First-principles data

| formula | symmetry | theory | result |
|---|---|---|---|
| Al5Ni2La | Immm | r2SCAN meta-GGA | mean on-site interatomic force constant (IFC) for La 90 N/m; mean on-site interatomic force constant (IFC) for Ni 148 N/m; mean on-site interatomic force constant (IFC) for Al 124 N/m |
| TiZrN | Pmmn | r2SCAN meta-GGA | mean on-site interatomic force constant (IFC) for Zr 158 N/m; mean on-site interatomic force constant (IFC) for Ti 233 N/m; mean on-site interatomic force constant (IFC) for N 225 N/m |
| chalcopyrite CdSiAs2 | I-42d | r2SCAN meta-GGA | mean on-site interatomic force constant (IFC) for Cd 90 N/m; mean on-site interatomic force constant (IFC) for Si 200 N/m; mean on-site interatomic force constant (IFC) for As 168 N/m |
| VCoMg14O16 | P4/mmm | r²SCAN+U | mean on-site interatomic force constant (IFC) for Mg 187 N/m; mean on-site interatomic force constant (IFC) for Co 200 N/m; mean on-site interatomic force constant (IFC) for V 295 N/m; mean on-site interatomic force constant (IFC) for O 197 N/m |
| CsSb2S4 | P-1 | r²SCAN+rVV10 | mean on-site interatomic force constant (IFC) for Cs 34 N/m; mean on-site interatomic force constant (IFC) for Sb 139 N/m; mean on-site interatomic force constant (IFC) for S 107 N/m |
| Mn2Ca3Si3O12 | I4_1/a | r²SCAN+U | mean on-site interatomic force constant (IFC) for Ca 150 N/m; mean on-site interatomic force constant (IFC) for Mn 313 N/m; mean on-site interatomic force constant (IFC) for Si 667 N/m; mean on-site interatomic force constant (IFC) for O 272 N/m |
| W7Ta | P4/mmm | r2SCAN meta-GGA | mean on-site interatomic force constant (IFC) for Ta 321 N/m; mean on-site interatomic force constant (IFC) for W 305 N/m |
| Mg2Co3O8 | P63mc | r²SCAN+U | mean on-site interatomic force constant (IFC) for Mg 192 N/m; mean on-site interatomic force constant (IFC) for Co 544 N/m; mean on-site interatomic force constant (IFC) for O 265 N/m |